Computed values

Task: estimate the r2SCAN result for Pd2ZnAl (space group Fm-3m).
Answer: shear modulus 43 GPa and Young's modulus 118 GPa